Calculated properties

Formula & Space group & System & Method & Remark & Result \\
\hline
the reaction Ru(cymene)(chd)* → Ru(cymene)* + chd* on Ru(10-11) & - & chd: 1,3-cyclohexadiene, cymene: p-cymene & RPBE//rev-vdW-DF2 & this method puts whole depositions too far uphill & reaction energy with each species adsorbed separately -3.01 eV \\
low-density non-crystalline InGaZnO4 (mass density 5.24 g/cm³) & - & O atom (bonded to 1 Ga and 2 Zn; 3.65 Å from the defect) at an O vacancy (charge +2; the missing O was bonded to 1 In, 1 Ga and 1 Zn; nearest metals Ga at 2.4 Å, In at 2.5 Å, Zn at 2.6 Å, Ga at 2.8 Å and Zn at 3.3 Å) & r²SCAN & such values missed their lab check; a learned potential made the glass & ¹⁷O NMR quadrupolar coupling parameter C_Q 3.26 MHz; EFG asymmetry parameter η 0.29 \\
cubic GaSb & - & Mn at the Ga position (Mn(Ga)), defect charge -1, spin moment 5 μB, concentration 1·10²⁰ cm⁻³, neglecting scattering by free electrons and holes & r2SCAN + T-matrix and Boltzmann transport & this method missed its lab check on dopants that give free carriers; the defect's scattering is probably a little low; leaves out scattering by the defect's spin or reorientation & reduction in lattice thermal conductivity at 300 K 39 %; increase in inverse thermal conductivity at 300 K 17 m K/kW \\
2H-WSe2 (space group P63/mmc) with V replacing 4.17% of the W atoms (6.7×10²⁰ cm⁻³) & - & bulk layered crystal, charge-neutral dopants in a periodic supercell, lattice of the undoped host from r2SCAN+rVV10, local symmetry -6m2 & r2SCAN+rVV10 & not checked against measurements; the moment in the relaxation may come from a coarse k-mesh & total magnetic moment per dopant 0.29 μB \\
Si0.5Ge0.5(100)-p(2×2) (clean, buckled dimers) & - & one impact of a neutral 50 eV Ar atom, normal impact, 0.1 Å off the highest Si site, straight-line path 0.10 Å from an Si 0.9 Å beneath the top and 1.97 Å from an Ge 3.1 Å beneath the top, slab temperature 0 K, depth zero at the host's top atom, positive beneath and negative above it & r2SCAN molecular dynamics & one trajectory, not a mean & slab kinetic energy at 0.8 fs 0.00 eV; slab kinetic energy at 5 fs 0.00 eV; slab kinetic energy at 9.2 fs 0.00 eV; slab kinetic energy at 13.4 fs 0.02 eV; slab kinetic energy at 17.9 fs 2.02 eV; slab kinetic energy at 20.1 fs 11.76 eV \\
α-quartz SiO2 & P3221 & Al on Si's site next to Sn on Si's site, charge 0, spin 1/2, about C1 symmetry, nucleus: O with 1 Al at 1.82 Å and 1 Sn at 1.98 Å, with the most spin & HSE & HSE06, which gave the structure, may spread the hole too far & ¹⁷O hyperfine coupling (Axx + Ayy + Azz)/3 -41.4 MHz; A_dip(¹⁷O) (A∥ = A_iso + 2A_dip) -113 MHz; ¹⁷O quadrupolar coupling constant CQ -11.3 MHz; EFG asymmetry parameter η 0.72; spin-up minus spin-down electron count in the atom's Voronoi cell 0.758 electrons; local s-channel spin population (PAW-sphere projection) 0.011 electrons \\
pristine tantalum (110) substrate & - & Ru atom (in ORu; bonded to O, and to 2 Ta of the surface) of reacted RuO4 (split into ORu (on Ta) and 3 × O (on Ta)), adsorption density 0.81 nm⁻² & PBEsol ΔSCF on r2SCAN+rVV10 geometries & not checked against measurements; other products may be lower; less sure for a transition metal in a compound & EB(Ru 3d5/2) + Φ(adsorbate-free surface) − EB(Ru 3d5/2 of Ru bonded to 4 O in gas-phase RuO4) -10.93 eV \\
the aqueous cleavage of the Ga-O bond of Ga(OH)2(H2O)-OGa(OH)2(H2O) (a cluster model of Ga2O3) by H2SO4 & - & 3 further explicit waters, etchant at 1 mol/L, its parts already together, a path on which the metal first binds the new group & r2SCAN-D4/SMD//B3LYP-D4 & this method missed its lab check; includes the metal's uptake of water; the metal may hold too few waters; forms with a further bridge, which can be much lower, were left out & complexation free energy at 25 °C (reactant complex minus separated reactants) -67.1 kJ mol⁻¹; ΔG of TS1 for Ga-O bond formation at 25 °C with respect to the separate reactants -46.9 kJ mol⁻¹; ΔG of the intermediate vs. separated reactants (bond intact, new ligand other than H2O on the metal, 25 °C) -80.9 kJ mol⁻¹; free energy of the second transition state (Ga–O bond breaking and hydrogen transfer) with respect to the isolated reactants at 25 °C -29.2 kJ mol⁻¹; Gibbs free energy of the product complex relative to the separated reactants at 25 °C -72.9 kJ mol⁻¹ \\
antipolar orthorhombic (Pbca) ZrO2 doped with 12.5 cat.% Gd, charge-compensated by oxygen vacancies on 3.12% of the O sites & - & epitaxially strained to the (001) plane of the polar phase at 0% biaxial strain, in its own lowest-energy orientation, single Zr28Gd4O62 SQS & LDA & not checked against measurements; a more distorted form of the stress-free polar phase is lower & total energy relative to the ferroelectric orthorhombic (Pca2_1) film -17.0 meV per formula unit \\
Ni & Fm-3m, #225 & B bound to a monovacancy, FM, B coordinated by 8 Ni & RPBE & - & q_Bader(B) -0.16 e; volume of the B atom's Bader basin 9.2 Å3; local magnetic moment on B 0.03 μB; Δμ_tot relative to the defect-free crystal -2.3 μB \\
CH3C* → CH2C* + H* on the Al-terminated Ni2Al3(10-11) surface & - & - & harmonic transition-state theory on optB88-vdW//rev-vdW-DF2 & the same calculation in rev-vdW-DF2 missed its lab check on barriers & decadic logarithm of the forward rate coefficient in s⁻¹ at 200 °C 0.4; decadic logarithm of the forward rate coefficient in s⁻¹ at 300 °C 2.5; decadic logarithm of the forward rate coefficient in s⁻¹ at 400 °C 4.0; log10 of the reverse reaction rate per site in s⁻¹ at unit coverages and 300 °C 4.4 \\
zinc-blende InSb & - & Mn at the In position (Mn(In)) & r2SCAN+rVV10 & - & Mn–Sb nearest-neighbour bond length for charge -1 2.70 angstrom; off-center distance of the Mn dopant, charge state -1 0.10 angstrom \\
amorphous oxide with a metal composition of In:Ga:Zn = 10:1:1 & - & In atom (bonded to 5 O; 2.72 Å from the defect) at an O vacancy holding two H (charge +2; as one H on metal and a hydroxyl; the missing O was bonded to 2 In and 1 Ga; nearest metals Ga at 1.8 Å, In at 2.0 Å, In at 2.3 Å, In at 3.2 Å and In at 3.5 Å) & LAK on r2SCAN geometries & such values missed their lab check, which had only other elements; a learned potential made the glass & C_Q(¹¹⁵In) 230 MHz \\
the reaction Al(CH3CH(CH2)CH3)(iPr-amd)* → Al(CH3CH(CH2)CH3)* + iPr-amd* on Al-terminated NiAl(100) & - & iPr-amd: N,N'-diisopropylacetamidinate & harmonic transition-state theory on r2SCAN+rVV10//rev-vdW-DF2 & the same calculation in rev-vdW-DF2 missed its lab check on barriers; DFT didn't follow the whole path & decadic logarithm of the forward rate coefficient in s⁻¹ at 200 °C 1.9; decadic logarithm of the forward rate coefficient in s⁻¹ at 300 °C 3.9; decadic logarithm of the forward rate coefficient in s⁻¹ at 400 °C 5.3; log10 of the reverse reaction rate per site in s⁻¹ at unit coverages and 300 °C -1.5 \\
thermal ALD of Rh on Rh(211) using sequential pulses of CpRh(cod), O3 and H2 & - & doses: 10 Pa for 2 s then 100 Pa for 10 s then 100 Pa for 10 s, with 5 s purges, cod: 1,5-cyclooctadiene & a mean-field microkinetic model on rev-vdW-DF2 (worse than guessing on published processes) & this model missed its lab check; every site acts as a step edge in the model; the precursor already loosens a ligand as it lands; the model has no sink for the precursor's carbon, so any that stays limits growth; saturation is unsure, as dense layers rebuild the surface; no growth of Rh; that may be false, as this functional puts deposition too far uphill & net Rh atom uptake per ALD cycle at 100 °C 0.00 atoms/nm² \\
wurtzite GaN & - & Sn-Cd pair (Sn(Ga)–Cd(Ga)), charge +1, spin 1/2, about Cs symmetry, nucleus: Ga with 4 N at 1.92 to 1.98 Å, 5.2 Å from the atom with the most spin, mean of 2 alike & HSE & the isotropic part lacks core polarization & Fermi contact term for ⁶⁹Ga -14.1 MHz; ⁶⁹Ga anisotropic hyperfine parameter b (A∥ = a + 2b) 2.48 MHz \\